r2SCAN predicts that Ba3Nd2O6 (space group R-3, rhombohedral) has a ΔH_f of -2.73 eV per atom.

PBEsol+DMFT at 600 K, paramagnetic predicts that Li2CrO3 (space group C2/c) (double counting: following, kelvin: 600) has an E_g (DMFT, paramagnetic) of 1.0 eV, a largest long-lived local moment along one axis in paramagnetic DMFT of 1.9 μ_B and a max. local √⟨m_z²⟩ (DMFT) of 2.31 μ_B.